First-principles data

first-order saddle point for formation of W(CH2)(CH3)5 and OH from W(CH3)6 and atomic O via gas-phase abstraction, on the S = 1 surface; ωB97X-V; d(C–H) of the breaking bond: 1.23 angstrom; order of the breaking carbon-hydrogen bond from Mayer analysis: 0.63; d(O–H) of the forming bond: 1.33 angstrom; Mayer's bond order for the nascent oxygen-hydrogen bond: 0.37
reactant complex of the gas-phase abstraction Ru(C6H6)(chd) + F → Ru(cyclo[CH2CHCHCHCHCH])(C6H6) + HF, doublet; chd: 1,3-cyclohexadiene; ωB97X-D3(BJ); C-H bond length (bond that breaks during the reaction): 1.10 angstrom; Mayer bond index of the C-H bond that the reaction cleaves: 0.94; F–H distance (bond formed in the reaction): 3.57 angstrom; MBO of the F–H bond that forms in the reaction: 0.00
transition state of the gas-phase abstraction MoH2(EtCp)2 + H → MoH2(cyclo[C(CH2CH2)CHCHCHCH])(EtCp) + H2, via the spin-doublet route; ωB97X-D3(BJ); d(C–H) of the breaking bond: 1.39 angstrom; order of the breaking carbon-hydrogen bond from Mayer analysis: 0.44; length of the forming H–H bond: 0.93 angstrom; Mayer bond order of the nascent H–H bond: 0.55
transition state of the gas-phase abstraction Cu(iPr-amd) + NH2 → Cu(CH3CH(CH2)NC(CH3)NCH(CH3)CH3) + NH3, doublet path; iPr-amd: N,N'-diisopropylacetamidinate; ωB97X-D3(BJ); d(C–H) of the breaking bond: 1.42 angstrom; order of the breaking carbon-hydrogen bond from Mayer analysis: 0.51; d(N–H) of the forming bond: 1.28 angstrom; Mayer's bond order for the nascent nitrogen-hydrogen bond: 0.52